crystal  space group  theory  result
ZnK2GeS4  I-4, No. 82  r2SCAN+rVV10 shifted to the HSE06 gap  index of refraction at 589 nm for light polarized perpendicular to the c-axis 2.26; c-axis refractive index at 589 nm 2.12
Bi2Ag3K2Rb  R-3m, No. 166  r2SCAN shifted to the HSE06 gap + SOC  index of refraction at 589 nm for light polarized perpendicular to the c-axis 4.26; c-axis refractive index at 589 nm 4.95
Sn2AgTeSe3  R-3m, No. 166  HSE  computed band gap in the presence of spin-orbit coupling 0.00 eV
Sr6ZnGa  I4/mmm  r²SCAN  principal component of the electric field gradient at the zinc site -1.45 ×10²¹ V/m²; EFG asymmetry parameter η at the Zn site 0.00; absolute value of eQV_zz/h at the zinc nucleus 4.29 MHz; highest pure quadrupole resonance frequency of zinc 1.29 MHz; principal component of the electric field gradient at the gallium site 0.94 ×10²¹ V/m²; EFG asymmetry parameter η at the Ga site 0.00
Ga3Ru2La  Cmcm, No. 63  r²SCAN  formation energy per atom -0.54 eV/atom
Ir5Ru  Cmmm, No. 65  r²SCAN  principal component of the electric field gradient at the ruthenium site -0.73 ×10²¹ V/m²; EFG asymmetry parameter η at the Ru site 0.44; absolute value of eQV_zz/h at the ruthenium nucleus 8.10 MHz; highest pure quadrupole resonance frequency of ruthenium 2.35 MHz
Co2PbRbCl8  R-3, No. 148  r2SCAN+U+rVV10  lead 6s density of states at the Fermi energy per eV per lead atom 0.71; lead 6p density of states at the Fermi energy per eV per lead atom 0.007; cobalt 3d density of states at the Fermi energy per eV per cobalt atom 0.37; chlorine 3p density of states at the Fermi energy per eV per chlorine atom 0.44
ZnCuAgF6  P-31c, No. 163  r²SCAN  G-modulus 18.5 GPa; E 50.9 GPa; Poisson ratio (ν) 0.37; density 5.02 g/cm^3; B 61.3 GPa; universal anisotropy 0.69
SnAlSe2  I4/mcm, No. 140  r2SCAN+rVV10  colour parameter L* 60; a* 7; yellowness (b*) 2; CIELAB chroma C* 7
Rh4YCa2Sb3  P-4m2, No. 115  r²SCAN  formation energy per atom -0.84 eV/atom
Sn2Cu2HfSc  P3m1, No. 156  r²SCAN  R at λ = 450 nm 45 %; R at λ = 550 nm 52 %; R at λ = 633 nm 53 %; R at λ = 650 nm 53 %
PtTiO4  I41md  HSE  computed direct gap Eg^dir 2.36 eV; computed band gap in the presence of spin-orbit coupling 2.35 eV; computed direct band gap with SOC 2.39 eV